Calculated properties

interfacial O at coincident W(001)/TiN(001), optimal segregation site, A = 0.80 nm² per solute, coincidence lattice of 8:9 surface meshes, azimuthal rotation 45°, TiN strained by -0.2% and -0.2%; r2SCAN (remark: an idealized interface, with no sites tried inside the TiN); nearest W neighbor distance of the O solute: 2.08 Å; nearest Ti neighbor distance of the O solute: 2.11 Å; nearest N neighbor distance of the O solute: 2.59 Å; Bader charge on the O solute atom: -1.24 e; atomic volume of the O solute (Voronoi): 13.7 Å3